Q: What does PET-MAD-S 1.6 (machine-learned potential) give for CdRuP2 (space group No. 160) (remark: without LO-TO splitting)?
A: The highest optical phonon frequency at Γ is 434 cm-1.

Q: What does GGA-PBE give for AlGaN2 (space group No. 166) (remark: without LO-TO splitting)?
A: The highest optical phonon frequency at Γ is 665 cm-1.

Q: What does PET-MAD-S 1.6 (machine-learned potential) give for IrAsS (space group Pmn21) (remark: without LO-TO splitting)?
A: The highest optical phonon frequency at Γ is 362 cm-1.

Task: estimate the GGA-PBEsol result for InBN2 (space group P3m1) (remark: without LO-TO splitting).
Answer: highest optical phonon frequency at Γ 1136 cm-1

Task: estimate the Stillinger-Weber (force field) result for Cd2HgZn3S6 (space group P3m1) (remark: without LO-TO splitting).
Answer: highest optical phonon frequency at Γ 451 cm-1

Task: estimate the r²SCAN result for TiVCN (space group No. 123) (at the lattice parameters of TiNbCN) (remark: without LO-TO splitting).
Answer: highest optical phonon frequency at Γ 563 cm-1

Task: estimate the DFT-LDA result for a free-standing 2D crystal of PbO (strained +1% along both in-plane axes) (remark: without LO-TO splitting).
Answer: highest optical phonon frequency at Γ 488 cm-1

Task: estimate the PET-OMat-S (machine-learned potential) result for Ru4Ir3 (space group No. 166) (remark: without LO-TO splitting).
Answer: highest optical phonon frequency at Γ 231 cm-1